Relaxed structures from a DFT study of interstitial Zn at the As core of the Lomer edge dislocation in GaAs (F-43m)

They can include metastable forms and reference structures, such as a clean host or a free molecule. Learned potentials proposed many of the starting structures, and made any amorphous part.

The defect in the dipole's cell (As280Ga280Zn, charge +1, net moment 0.6 μB), relaxed in r2SCAN:
561
Lattice="19.9079 -20.1493 -2.0116 19.9108 20.1493 1.9971 0 0 16.0337" pbc="T T T"
Ga 19.969 -17.998 -0.004
As 22.057 -16.562 -0.009
As 18.104 -16.489 -0.005
Ga 24.434 -12.287 -0.009
Ga 20.446 -12.247 -0.009
Ga 16.548 -12.143 -0.008
Ga 12.632 -11.981 -0.006
As 26.51 -10.889 -0.008
As 18.533 -10.755 -0.008
As 22.457 -10.813 -0.009
As 10.616 -10.675 -0.005
As 14.638 -10.68 -0.008
Ga 8.626 -6.676 -0.002
Ga 12.598 -6.677 -0.007
Ga 16.499 -6.567 -0.008
Ga 20.365 -6.482 -0.009
Ga 24.369 -6.477 -0.009
Ga 28.449 -6.409 -0.028
Ga 32.572 -6.382 -0.01
As 10.614 -5.365 -0.003
As 6.722 -5.227 -0.001
As 14.504 -5.227 -0.006
As 18.353 -5.039 -0.007
As 22.31 -5.031 -0.007
As 26.338 -4.984 -0.007
As 34.699 -4.978 -0.01
As 30.493 -4.901 -0.017
Ga 9.396 -1.243 -0.002
Ga 11.828 -1.246 -0.003
Ga 5.561 -0.824 -0.002
Ga 15.67 -0.824 -0.006
Ga 1.566 -0.742 -0.002
Ga 19.678 -0.743 -0.007
Ga 23.7 -0.698 -0.009
Ga 37.389 -0.701 -0.016
Ga 27.729 -0.607 -0.012
Ga 33.491 -0.549 -0.003
Ga 30.751 -1.593 0.28
As 19.572 -19.398 1.997
Ga 18.306 -15.082 2.002
Ga 22.266 -15.14 1.997
As 20.339 -13.666 1.997
As 24.351 -13.74 1.995
As 16.478 -13.518 1.997
Ga 18.533 -9.363 1.996
Ga 22.456 -9.37 1.996
Ga 26.499 -9.398 1.997
Ga 30.518 -9.402 1.995
Ga 10.614 -9.333 2
Ga 14.629 -9.335 1.996
As 8.606 -8.017 2.002
As 12.624 -8.018 1.998
As 16.579 -7.935 1.997
As 20.47 -7.903 1.996
As 24.461 -7.934 1.997
As 28.503 -7.88 2.003
Ga 10.609 -4.034 2.001
Ga 6.842 -3.867 2.004
Ga 14.382 -3.867 1.997
Ga 18.148 -3.629 1.997
Ga 22.097 -3.602 1.997
Ga 26.136 -3.529 1.999
Ga 34.892 -3.501 1.978
As 8.788 -2.517 2.001
As 12.436 -2.519 2.003
As 5.124 -2.214 2.002
As 16.103 -2.214 1.999
As 20.028 -2.146 1.998
As 24.008 -2.115 1.998
As 37.045 -2.11 1.988
As 28.092 -2.01 2.01
As 32.968 -1.954 1.971
Ga 8.19 1.908 2.002
Ga 13.038 1.906 2.002
Ga 4.066 2.099 2.004
Ga 17.169 2.096 2
Ga 21.181 2.147 2
Ga 25.112 2.219 2.007
Ga 35.964 2.246 2.015
Ga 28.791 2.68 2.007
Ga 32.263 2.673 1.999
As 10.616 3.105 2.002
As 6.249 3.466 2.001
As 14.984 3.461 2.003
As 19.089 3.582 2.001
As 23.056 3.644 2
As 26.768 3.933 1.998
As 34.284 3.933 1.991
As 30.529 4.272 1.991
Ga 8.601 7.717 2.002
Ga 12.631 7.717 2.002
Ga 16.704 7.862 2.001
Ga 20.695 7.898 2
Ga 24.593 8.006 1.997
Ga 28.51 8.168 1.994
As 10.615 9.241 2.003
As 14.628 9.263 2.001
As 18.683 9.333 2.001
As 22.607 9.392 1.998
As 26.504 9.47 1.997
Ga 24.638 13.581 1.997
Ga 16.762 13.676 1.999
Ga 20.771 13.668 1.998
As 18.826 15.12 1.998
As 22.784 15.109 1.997
Zn 30.084 -3.637 2.056
Ga 19.96 -18 4.003
As 22.051 -16.564 4
As 18.089 -16.499 4.004
Ga 24.434 -12.287 4
Ga 20.446 -12.246 4.002
Ga 16.547 -12.142 4.001
Ga 12.631 -11.98 4.003
As 26.51 -10.889 4.001
As 18.533 -10.755 4.001
As 22.457 -10.813 4
As 10.615 -10.674 4.004
As 14.637 -10.679 4.001
Ga 8.626 -6.676 4.007
Ga 12.598 -6.677 4.001
Ga 16.5 -6.567 4.001
Ga 20.366 -6.481 4.001
Ga 24.373 -6.475 4.003
Ga 28.464 -6.409 4.039
Ga 32.568 -6.381 4.002
As 10.614 -5.365 4.005
As 6.722 -5.227 4.008
As 14.504 -5.227 4.003
As 18.354 -5.039 4.001
As 22.312 -5.031 4.001
As 26.347 -4.987 4.001
As 34.689 -4.967 3.983
As 30.497 -4.916 4.049
Ga 9.395 -1.243 4.006
Ga 11.828 -1.245 4.006
Ga 5.556 -0.824 4.008
Ga 15.671 -0.824 4.004
Ga 1.553 -0.741 4.009
Ga 19.681 -0.743 4.004
Ga 23.711 -0.697 4.006
Ga 37.348 -0.692 3.996
Ga 27.774 -0.613 4.015
Ga 33.303 -0.59 3.978
As 7.751 0.526 4.005
As 13.478 0.523 4.007
As 3.685 0.697 4.007
As 17.548 0.694 4.005
As 21.574 0.747 4.004
As 25.597 0.83 4.009
As 35.475 0.848 4.005
As 29.282 1.328 3.998
As 31.775 1.334 3.998
Ga 10.617 4.633 4.006
Ga 6.409 4.909 4.007
Ga 14.823 4.907 4.006
Ga 18.876 5.006 4.005
Ga 22.842 5.057 4.006
Ga 26.678 5.305 4.002
Ga 34.374 5.305 3.997
Ga 30.527 5.573 3.997
As 8.584 6.212 4.007
As 12.649 6.212 4.007
As 16.789 6.407 4.006
As 20.806 6.476 4.005
As 24.664 6.63 4.002
As 28.518 6.834 3.998
As 32.535 6.836 3.995
Ga 14.637 10.755 4.005
Ga 18.681 10.78 4.005
Ga 22.605 10.786 4.003
Ga 26.51 10.815 4.001
As 16.675 12.218 4.004
As 20.667 12.246 4.003
As 24.56 12.214 4.002
As 12.625 12.271 4.008
Ga 22.991 16.52 4.002
Ga 19.044 16.552 4.002
As 21.115 18.005 4
As 19.556 -19.403 6.003
Ga 18.301 -15.087 6.006
Ga 22.263 -15.142 6.004
As 20.335 -13.669 6.004
As 24.349 -13.741 6.003
As 16.476 -13.519 6.005
Ga 18.532 -9.363 6.005
Ga 22.456 -9.369 6.004
Ga 26.491 -9.411 6.014
Ga 10.614 -9.332 6.008
Ga 14.628 -9.334 6.005
As 8.605 -8.017 6.011
As 12.624 -8.018 6.006
As 16.579 -7.935 6.006
As 20.47 -7.903 6.005
As 24.462 -7.935 6.006
As 28.495 -7.905 6.026
Ga 10.608 -4.034 6.009
Ga 6.837 -3.866 6.013
Ga 14.385 -3.866 6.006
Ga 18.159 -3.628 6.005
Ga 22.126 -3.599 6.004
Ga 26.213 -3.526 6
Ga 34.828 -3.518 5.99
Ga 30.519 -3.381 5.995
As 8.786 -2.517 6.009
As 12.437 -2.519 6.012
As 5.116 -2.215 6.011
As 16.109 -2.215 6.008
As 20.044 -2.148 6.006
As 24.051 -2.119 6.005
As 36.995 -2.116 5.994
As 28.213 -2.029 6.001
As 32.834 -2.016 5.973
Ga 8.187 1.907 6.01
Ga 13.039 1.906 6.011
Ga 4.061 2.098 6.012
Ga 17.17 2.096 6.009
Ga 21.183 2.146 6.008
Ga 25.116 2.213 6.012
Ga 35.946 2.224 6.007
Ga 28.793 2.674 5.998
Ga 32.26 2.677 5.998
As 10.615 3.104 6.01
As 6.246 3.465 6.01
As 14.985 3.461 6.011
As 19.09 3.582 6.01
As 23.059 3.642 6.01
As 26.77 3.929 6.003
As 34.283 3.932 6
As 30.525 4.274 6.001
Ga 8.601 7.717 6.012
Ga 12.631 7.718 6.011
Ga 16.703 7.863 6.01
Ga 20.694 7.899 6.009
Ga 24.593 8.007 6.006
Ga 28.51 8.168 6.002
As 10.615 9.242 6.011
As 14.627 9.264 6.01
As 18.683 9.334 6.009
As 22.606 9.393 6.007
As 26.504 9.47 6.005
Ga 24.637 13.582 6.007
Ga 16.755 13.685 6.005
Ga 20.769 13.669 6.007
As 18.824 15.121 6.004
As 22.783 15.109 6.005
Ga 19.954 -18.002 8.005
As 22.047 -16.567 8.006
As 18.08 -16.507 8.005
Ga 24.431 -12.291 8.01
Ga 20.447 -12.246 8.006
Ga 16.546 -12.142 8.008
Ga 12.63 -11.98 8.01
As 26.507 -10.897 8.014
As 18.532 -10.756 8.009
As 22.457 -10.813 8.007
As 10.615 -10.673 8.013
As 14.637 -10.679 8.009
Ga 8.626 -6.676 8.015
Ga 12.599 -6.676 8.01
Ga 16.502 -6.566 8.009
Ga 20.371 -6.479 8.009
Ga 24.379 -6.473 8.008
Ga 28.469 -6.38 8.011
Ga 32.583 -6.379 8.005
As 10.614 -5.365 8.014
As 6.721 -5.226 8.016
As 14.506 -5.226 8.011
As 18.358 -5.039 8.01
As 22.318 -5.029 8.009
As 26.355 -4.978 8.007
As 34.693 -4.973 7.999
As 30.527 -4.852 8.013
Ga 9.394 -1.243 8.014
Ga 11.827 -1.244 8.014
Ga 5.551 -0.825 8.015
Ga 15.674 -0.824 8.012
Ga 1.541 -0.743 8.015
Ga 19.689 -0.744 8.011
Ga 23.725 -0.7 8.009
Ga 37.325 -0.698 7.999
Ga 27.816 -0.626 8.004
Ga 33.234 -0.628 7.989
As 7.747 0.525 8.013
As 13.479 0.522 8.015
As 3.677 0.694 8.015
As 17.552 0.692 8.012
As 21.583 0.745 8.011
As 25.618 0.818 8.009
As 35.434 0.822 7.997
As 29.282 1.339 8.004
As 31.77 1.338 8.002
Ga 10.617 4.632 8.015
Ga 6.407 4.908 8.015
Ga 14.824 4.906 8.014
Ga 18.876 5.006 8.013
Ga 22.843 5.057 8.012
Ga 26.68 5.303 8.007
Ga 34.372 5.305 8.003
Ga 30.525 5.573 8.005
As 8.583 6.21 8.015
As 12.649 6.211 8.014
As 16.789 6.407 8.014
As 20.807 6.476 8.013
As 24.665 6.629 8.009
As 28.517 6.836 8.007
As 32.534 6.836 8.004
Ga 10.618 10.743 8.018
Ga 14.639 10.753 8.016
Ga 18.68 10.782 8.012
Ga 22.605 10.786 8.011
Ga 26.51 10.815 8.01
As 16.674 12.221 8.01
As 20.667 12.246 8.011
As 24.56 12.213 8.01
As 12.634 12.268 8.016
Ga 22.978 16.521 8.009
Ga 19.012 16.553 8.008
As 21.094 18.002 8.008
As 19.562 -19.401 10.011
Ga 18.305 -15.083 10.001
Ga 22.262 -15.144 10.009
As 20.338 -13.667 10.007
As 24.348 -13.745 10.011
As 16.476 -13.519 10.012
Ga 18.534 -9.363 10.012
Ga 22.457 -9.37 10.011
Ga 26.499 -9.4 10.012
Ga 10.614 -9.332 10.017
Ga 14.629 -9.334 10.013
As 8.606 -8.017 10.02
As 12.625 -8.017 10.015
As 16.58 -7.934 10.014
As 20.472 -7.902 10.013
As 24.464 -7.933 10.011
As 28.509 -7.882 10.011
Ga 10.608 -4.034 10.017
Ga 6.837 -3.866 10.021
Ga 14.386 -3.865 10.014
Ga 18.161 -3.628 10.014
Ga 22.13 -3.599 10.013
Ga 26.218 -3.524 10.011
Ga 34.832 -3.522 10.005
Ga 30.529 -3.359 10.007
As 8.786 -2.517 10.017
As 12.437 -2.519 10.019
As 5.115 -2.215 10.019
As 16.111 -2.215 10.016
As 20.047 -2.148 10.014
As 24.056 -2.118 10.013
As 36.994 -2.116 10.005
As 28.219 -2.025 10.011
As 32.834 -2.02 10.008
Ga 8.186 1.906 10.018
Ga 13.039 1.905 10.018
Ga 4.058 2.097 10.019
Ga 17.172 2.095 10.016
Ga 21.186 2.145 10.014
Ga 25.123 2.208 10.01
Ga 35.931 2.211 9.997
Ga 28.792 2.676 10.008
Ga 32.26 2.675 10.005
As 10.615 3.103 10.018
As 6.244 3.463 10.017
As 14.986 3.46 10.019
As 19.092 3.581 10.017
As 23.063 3.639 10.014
As 26.769 3.93 10.011
As 34.281 3.931 10.006
As 30.526 4.273 10.009
Ga 8.602 7.714 10.02
Ga 12.632 7.715 10.02
Ga 16.705 7.861 10.018
Ga 20.694 7.9 10.016
Ga 24.593 8.006 10.013
Ga 28.51 8.168 10.011
As 10.617 9.238 10.021
As 14.63 9.261 10.018
As 18.683 9.335 10.016
As 22.607 9.392 10.015
As 26.504 9.469 10.014
Ga 24.637 13.582 10.014
Ga 16.761 13.681 10.014
Ga 20.768 13.671 10.015
As 18.821 15.122 10.013
As 22.781 15.109 10.014
Ga 19.967 -17.999 12.011
As 22.055 -16.564 12.014
As 18.104 -16.488 12.007
Ga 24.432 -12.291 12.013
Ga 20.445 -12.248 12.013
Ga 16.547 -12.143 12.015
Ga 12.631 -11.981 12.019
As 26.508 -10.895 12.012
As 18.533 -10.756 12.016
As 22.456 -10.814 12.014
As 10.615 -10.675 12.021
As 14.638 -10.68 12.017
Ga 8.626 -6.676 12.024
Ga 12.599 -6.676 12.018
Ga 16.501 -6.566 12.017
Ga 20.37 -6.48 12.017
Ga 24.375 -6.476 12.015
Ga 28.46 -6.389 12.015
Ga 32.591 -6.387 12.016
As 10.614 -5.365 12.022
As 6.722 -5.226 12.024
As 14.506 -5.226 12.019
As 18.357 -5.039 12.018
As 22.317 -5.03 12.018
As 26.35 -4.981 12.015
As 34.698 -4.974 12.013
As 30.526 -4.868 11.996
Ga 9.394 -1.243 12.022
Ga 11.827 -1.244 12.022
Ga 5.553 -0.825 12.023
Ga 15.674 -0.824 12.019
Ga 1.546 -0.743 12.023
Ga 19.687 -0.744 12.018
Ga 23.72 -0.699 12.015
Ga 37.335 -0.697 12.008
Ga 27.801 -0.619 12.007
Ga 33.254 -0.615 12.012
As 7.749 0.525 12.021
As 13.479 0.522 12.023
As 3.68 0.695 12.023
As 17.551 0.693 12.02
As 21.58 0.746 12.018
As 25.61 0.823 12.016
As 35.449 0.829 12.003
As 29.28 1.337 12.013
As 31.769 1.336 12.009
Ga 10.617 4.631 12.022
Ga 6.407 4.907 12.022
Ga 14.824 4.905 12.022
Ga 18.877 5.005 12.02
Ga 22.843 5.057 12.016
Ga 26.678 5.304 12.014
Ga 34.372 5.305 12.008
Ga 30.527 5.571 12.014
As 8.584 6.208 12.023
As 12.65 6.209 12.023
As 16.79 6.406 12.022
As 20.807 6.476 12.019
As 24.664 6.63 12.017
As 28.518 6.833 12.016
As 32.534 6.836 12.011
Ga 10.619 10.745 12.024
Ga 14.641 10.752 12.021
Ga 18.682 10.78 12.02
Ga 22.606 10.786 12.019
Ga 26.51 10.815 12.018
As 16.676 12.219 12.019
As 20.667 12.246 12.019
As 24.56 12.214 12.018
As 12.632 12.271 12.021
Ga 22.977 16.521 12.018
Ga 19.011 16.552 12.018
As 21.093 18.002 12.017
As 19.59 -19.394 14.02
Ga 18.304 -15.082 14.019
Ga 22.266 -15.141 14.02
As 20.339 -13.667 14.019
As 24.351 -13.74 14.019
As 16.477 -13.518 14.021
Ga 18.532 -9.364 14.02
Ga 22.455 -9.371 14.019
Ga 26.491 -9.41 14.015
Ga 10.614 -9.333 14.025
Ga 14.629 -9.335 14.021
As 8.606 -8.018 14.028
As 12.624 -8.018 14.022
As 16.579 -7.935 14.022
As 20.47 -7.903 14.02
As 24.46 -7.935 14.019
As 28.497 -7.899 14.009
Ga 10.609 -4.034 14.026
Ga 6.839 -3.867 14.029
Ga 14.385 -3.866 14.022
Ga 18.156 -3.629 14.022
Ga 22.118 -3.601 14.023
Ga 26.186 -3.533 14.022
Ga 34.861 -3.526 14.022
Ga 30.475 -3.413 14.012
As 8.787 -2.517 14.025
As 12.437 -2.519 14.027
As 5.12 -2.215 14.028
As 16.108 -2.214 14.024
As 20.04 -2.147 14.023
As 24.039 -2.115 14.022
As 37.015 -2.112 14.016
As 28.176 -2.024 14.014
As 32.887 -2 14.035
Ga 8.189 1.907 14.026
Ga 13.039 1.905 14.026
Ga 4.065 2.098 14.026
Ga 17.169 2.096 14.024
Ga 21.181 2.147 14.021
Ga 25.111 2.219 14.012
Ga 35.966 2.247 13.976
Ga 28.789 2.68 14.011
Ga 32.263 2.672 14.01
As 10.616 3.103 14.027
As 6.248 3.465 14.026
As 14.985 3.46 14.028
As 19.09 3.582 14.025
As 23.055 3.644 14.021
As 26.767 3.933 14.019
As 34.283 3.933 14.012
As 30.529 4.27 14.02
Ga 8.602 7.714 14.026
Ga 12.632 7.715 14.026
Ga 16.705 7.861 14.025
Ga 20.696 7.898 14.024
Ga 24.593 8.006 14.021
Ga 28.51 8.168 14.019
As 10.617 9.239 14.027
As 14.629 9.261 14.025
As 18.684 9.333 14.024
As 22.607 9.392 14.023
As 26.504 9.469 14.021
Ga 24.637 13.582 14.022
Ga 16.765 13.678 14.024
Ga 20.77 13.669 14.023
As 18.825 15.121 14.022
As 22.783 15.109 14.022
As 7.754 0.527 16.03
As 13.478 0.523 16.032
As 3.692 0.698 16.032
As 17.546 0.694 16.029
As 21.569 0.749 16.027
As 25.576 0.842 16.023
As 35.562 0.895 16.005
As 29.266 1.346 16.027
As 31.793 1.328 16.023
Ga 10.617 4.632 16.031
Ga 6.408 4.908 16.031
Ga 14.824 4.906 16.031
Ga 18.876 5.005 16.029
Ga 22.843 5.057 16.028
Ga 26.679 5.304 16.025
Ga 34.376 5.304 16.019
Ga 30.527 5.573 16.023
As 8.584 6.211 16.031
As 12.649 6.211 16.031
As 16.789 6.407 16.031
As 20.807 6.476 16.029
As 24.664 6.63 16.026
As 28.517 6.834 16.023
As 32.536 6.834 16.02
Ga 10.617 10.742 16.031
Ga 14.641 10.751 16.029
Ga 18.683 10.778 16.029
Ga 22.606 10.785 16.027
Ga 26.51 10.815 16.026
As 16.677 12.216 16.028
As 20.668 12.245 16.027
As 24.56 12.213 16.026
As 12.632 12.268 16.032
Ga 19.025 16.549 16.028
Ga 22.983 16.52 16.027
As 21.102 18.003 16.026
